DFT results

crystal & space group & functional & remark & result \\
\hline
Zr-W-Mn compound Zr2WMn3 & R-3m, No. 166 & DFT (r2SCAN) & - & reflectance (450 nm) 57 %; reflectance (550 nm) 57 %; reflectance (633 nm) 58 %; reflectance (650 nm) 58 % \\
Bi3BS6 & Cmc21, No. 36 & DFT (r2SCAN) & - & hole mass (along c) 0.53 m_e; hole mass (along a) 2.0 m_e; hole mass (along b) 3.7 m_e \\
Ti-Pd-Au compound Ti2Pd3Au4 & C2/m, No. 12 & DFT (r2SCAN) & - & mean Bader basin volume (Ti) 9.8 Å³; mean Bader basin volume (Pd) 16.4 Å³; mean Bader basin volume (Au) 18.7 Å³ \\
KPbAsF6 & P3, No. 143 & r2SCAN+rVV10 shifted to the HSE06 gap & - & refractive index at long wavelengths 1.66; electronic permittivity 2.76; refractive index at 589 nm 1.68; birefringence at long wavelengths 0.040; birefringence at 589 nm 0.044; Abbe number 45 \\
Ag2ZnFeO4 & P2/m & r2SCAN+U & - & nearest neighbours (Fe–O) 1.93 Å; nearest neighbours (Ag–O) 2.04 Å; nearest neighbours (Zn–O) 2.08 Å \\
Dion–Jacobson layered perovskite CsSr2Nb3O10 & - & DFT (r2SCAN) & - & mean electron mass 0.46 electron masses \\
C7H10O4S2 & Cc, No. 9 & DFT (r2SCAN) & - & r2SCAN gap without the coupling 3.27 eV \\
Mg-Rh-Au compound Mg6RhAu2 & P-3m1, No. 164 & DFT (r2SCAN) & - & plasma frequency 6.12 eV; rms Fermi velocity 8.76 ×10⁵ m/s; resistivity times mean free path 11.8 ×10⁻¹⁶ Ω m²; lowest plasma frequency 5.74 eV; highest plasma frequency 6.31 eV; resistivity times mean free path along best axis 11.2 ×10⁻¹⁶ Ω m² \\
Zr-Ag compound ZrAg9 & C2/m, No. 12 & DFT (r2SCAN) & metallic, and in good metals electrons carry most of the heat & bulk over shear modulus 3.26; longitudinal sound speed 3.91 km/s; transverse sound speed 1.82 km/s; mean sound speed 2.05 km/s; Debye temperature 235 K; minimum lattice thermal conductivity 0.62 W/(m K) \\
Hg3UTe2Br6 & C2/m, No. 12 & r2SCAN+U & - & band centre from the valence band top (filled shells, Te 5s) -10.88 eV; electrons per atom (filled shells, Te 5p) 4.4; band centre from the valence band top (filled shells, Te 5p) -2.06 eV; electrons per atom (filled shells, Br 4p) 5.4; band centre from the valence band top (filled shells, Br 4p) -1.93 eV \\
C13H10NO2P & C2, No. 5 & hybrid DFT (HSE06) & - & calculated least direct gap 4.38 eV; calculated band gap with spin-orbit coupling 4.37 eV \\
Na2LiCdBr5 & Cmc21 & r2SCAN+rVV10 & - & electron mass (along a) 0.31 m_e; electron mass (along c) 0.37 m_e; electron mass (along b) 0.39 m_e \\
Ti4WIr3 & P4/mmm & DFT (r2SCAN) & - & electrons per atom (filled shells, Ti 3d) 2.8; band centre from the Fermi level (filled shells, Ti 3d) -2.78 eV; electrons per atom (filled shells, W 5d) 5.2; band centre from the Fermi level (filled shells, W 5d) -2.03 eV; electrons per atom (filled shells, Ir 5d) 8.0; band centre from the Fermi level (filled shells, Ir 5d) -3.89 eV \\
SmTiGe & I4/mmm & DFT (r2SCAN) & - & quadrupole coupling size (Ge) 1.69 MHz; highest NQR line (Ge) 0.282 MHz \\
Mg-Pd-In compound MgPd3In3 & R-3m, No. 166 & DFT (r2SCAN) & - & interband ε2 (0.5 eV) 52; interband ε2 (0.75 eV) 17; interband ε2 (1 eV) 8.5; interband ε2 (1.25 eV) 7.8; interband ε2 (1.5 eV) 6.0; interband ε2 (2 eV) 6.3 \\
cesium thallium chromium fluoride Cs2TlCrF6 & Fm-3m, No. 225 & r2SCAN+U & - & energy of formation -2.90 eV per atom \\